DFT results

| Formula | Symmetry | Case | Method | Result | measured |
|---|---|---|---|---|---|
| Al4P3As | Amm2 | on the lattice of Al4P3Sb | GFN1-xTB (tight binding) | lowest optical phonon frequency at Γ (imaginary shown as negative) 71.76 cm^-1 | - |
| cubic perovskite LiBaF₃ | - | sheared by +1.5% between the [110] and [001] axes | DFT (PBEsol) | lowest optical phonon frequency at Γ (imaginary shown as negative) 122.8 cm^-1; relative permittivity εr (electronic contribution, averaged over directions) 2.683; long-wavelength refractive index n∞ averaged over polarisation directions 1.638 | unstrained LiBaF3 (Pm-3m): refractive index 1.544 (at 632.8 nm) |
| La2O3 | P-3m1 | -2.4% biaxial strain in the (10-10) plane | DFT-LDA | lowest optical phonon frequency at Γ (imaginary shown as negative) 111.8 cm^-1 | - |
| ordered In₀.₅Ga₀.₅P | P3m1 | - | vdW-DF | lowest optical phonon frequency at Γ (imaginary shown as negative) 60.86 cm^-1 | - |
| AuZnAl | F4̄3m | at the lattice parameters of PtZnAl | MACE-MPA-0 (machine-learned potential) | lowest optical phonon frequency at Γ (imaginary shown as negative) 171.9 cm^-1 | - |
| Li₃PO₄ | I4/mmm | - | SevenNet-0 (machine-learned potential) | lowest optical phonon frequency at Γ (imaginary shown as negative) -596.0 cm^-1 | - |
| GeSi2 | P-3m1 | +1.2% biaxial strain in the (0001) plane | GFN1-xTB (tight binding) | lowest optical phonon frequency at Γ (imaginary shown as negative) 61.47 cm^-1 | - |
| ordered Ba₀.₅Sr₀.₅NbO₃ | P4/mmm | - | SevenNet-l3i5 (machine-learned potential) | lowest optical phonon frequency at Γ (imaginary shown as negative) 58.81 cm^-1 | - |
| GaAlPSb | R3m | +2% biaxial strain in the (0001) plane, other dimensions held | MACE-MPA-0 (machine-learned potential) | lowest optical phonon frequency at Γ (imaginary shown as negative) 70.83 cm^-1 | - |
| ordered Hg₀.₅Cd₀.₅Se₀.₅Te₀.₅ | R3m | - | MACE-MPA-0 (machine-learned potential) | lowest optical phonon frequency at Γ (imaginary shown as negative) 29.39 cm^-1 | - |
| Cu₂HgHfS₄ | I4̄2m | - | DFT (PBEsol) | lowest optical phonon frequency at Γ (imaginary shown as negative) 39.74 cm^-1 | - |
| TaWMo2N4 | P3m1 | - | PET-OMat-S (machine-learned potential) | lowest optical phonon frequency at Γ (imaginary shown as negative) 95.47 cm^-1 | - |